Calculated properties

| Compound | Case | Method | Remark | Result |
|---|---|---|---|---|
| loss of one H atom from adsorbed Ru(CH2CHCH2) to the Ru(0001) surface, leaving Ru(CH2CCH2)* and H* | - | r2SCAN+rVV10//rev-vdW-DF2 | the same calculation in rev-vdW-DF2 missed its lab check | activation barrier from the adsorbed reactant 0.53 eV |
| the reaction CH2C(CH2)NC(CH3)NCCH2* → CH3C(N)NC(CH2)CH2* + CH2C* on Ni-terminated δ-Ni2Si(100) (axes b < a < c) | - | optB88-vdW//rev-vdW-DF2 | the same calculation in rev-vdW-DF2 missed its lab check | activation barrier from the adsorbed reactant 1.35 eV |
| surface reaction SiH2CH3_ads → CH3_ads + SiH2_ads on CoSi2(111), Si termination | - | r2SCAN+rVV10//rev-vdW-DF2 | the same calculation in rev-vdW-DF2 missed its lab check | activation barrier from the adsorbed reactant 0.61 eV |
| C2H4* → CH2CH* + H* on the Si-terminated tetragonal WSi2(112) surface | - | RPBE//rev-vdW-DF2 | - | activation barrier from the adsorbed reactant 1.32 eV; energy of the transition state relative to the gas-phase reactant 0.54 eV |
| the reaction C2H4* → 2 CH2* on Ni(111) | - | RPBE//rev-vdW-DF2 | - | activation barrier from the adsorbed reactant 1.09 eV; energy of the transition state relative to the gas-phase reactant 0.85 eV |
| SiH4_ads → SiH3_ads + H_ads on silicon-terminated NbSi2(10-12) | - | rev-vdW-DF2 | this method missed its lab check | activation barrier from the adsorbed reactant 0.03 eV; energy of the transition state relative to the gas-phase reactant -0.82 eV |
| C4* (star) → CCC* + C* on RuAl(100) (Al-terminated) | star-C4: three bare carbon atoms around a fourth | optB88-vdW//rev-vdW-DF2 | the same calculation in rev-vdW-DF2 missed its lab check | activation barrier from the adsorbed reactant 0.36 eV |
| H loss from cyclo[CH(O)CH2CH2CHCHCH2CH2CH]* to the surface, giving cyclo[CCH2CH2CH(O)CHCH2CH2CH]* + H*, on Rh(111) | - | r2SCAN+rVV10//rev-vdW-DF2 | the same calculation in rev-vdW-DF2 missed its lab check; the slab's lower magnetic state isn't used | activation barrier from the adsorbed reactant 0.29 eV |
| H loss from cyclo[C(CH3)CH2CH2CH2CH]* to the surface, giving cyclo[C(CH3)CH2CH2CHCH]* + H*, on Pt(111) | - | r2SCAN+rVV10//rev-vdW-DF2 | the same calculation in rev-vdW-DF2 missed its lab check | activation barrier from the adsorbed reactant 0.64 eV; energy of the transition state relative to the gas-phase reactant -1.32 eV |
| scission of surface-bound Al(CH3)3 into surface-bound Al(CH3)2 and CH3 on Mo(111) | - | rev-vdW-DF2 | this method missed its lab check | activation barrier from the adsorbed reactant 0.44 eV; energy of the transition state relative to the gas-phase reactant -2.66 eV |
| reaction Ta(N(CH3)2)3(NH)* → Ta(N(CH3)2)3N* + H* on N-terminated ε-TaN(10-11) | - | rev-vdW-DF2 | this method missed its lab check | activation barrier from the adsorbed reactant 1.25 eV |
| TiF3_ads → TiF2_ads + F_ads on aluminum-terminated Al3Ti(110) | - | optB88-vdW//rev-vdW-DF2 | the same calculation in rev-vdW-DF2 missed its lab check | activation barrier from the adsorbed reactant 0.66 eV |